With MEAM (force field), we obtain for dhcp Pd an energy relative to fcc of 10.16 meV/atom.

With r2SCAN, we obtain for Al [Im-3m] (remark: doubtful) an energy relative to fcc of 124.8 meV/atom.

With CHGNet 0.3.0 (machine-learned potential), we obtain for cubic Ir [Im-3m, #229] an energy relative to fcc of 105.5 meV/atom.

Calculations on hcp Cu [P63/mmc, #194] with GFN1-xTB (tight binding) yield an energy relative to fcc of 4.28 meV/atom.

Calculations on hcp Pt [P63/mmc] with EAM (force field) yield an energy relative to fcc of 3.00 meV/atom.

Calculations on hcp Pb with MEAM (force field) yield an energy relative to fcc of 2.83 meV/atom.

Calculations on bcc Ni with ADP (force field) yield an energy relative to fcc of 67.29 meV/atom.

With PBE, we obtain for hcp Ca [P63/mmc, #194] (started as hcp) (remark: doubtful: it includes the strain energy of another functional's geometry) an energy relative to fcc of -0.76 meV/atom.

Measurements on Sr (Fm-3m) find a Poisson's ratio of 0.284, a transverse speed of sound of 1520 m/s and a Debye temperature of 147 K (low temperature). Measurements on Sr (fcc, Fm-3m) find a longitudinal speed of sound of 2.76 km/s (298 K). Calculations on monoclinic Sr [C2/m, #12] with PBEsol yield an energy relative to fcc of 7.68 meV/atom, a VRH Poisson's ratio of 0.267, an isotropic aggregate V_P of 2.793 km s⁻¹, an aggregate shear-wave velocity V_S of 1.575 km s⁻¹ and a Debye temperature Θ_D from the average sound velocity of 139.7 K.

With PBE, we obtain for cubic Ag [Im-3m, #229] (remark: doubtful) an energy relative to fcc of 24.43 meV/atom.

With PBE, we obtain for hexagonal close-packed Ru (remark: doubtful: it includes the strain energy of another functional's geometry) an energy relative to fcc of -110.0 meV/atom.

With EAM (force field), we obtain for bcc Au an energy relative to fcc of 20.55 meV/atom.

With PBEsol, we obtain for cubic Mn [Im-3m, #229] (remark: doubtful) an energy relative to fcc of 87.19 meV/atom.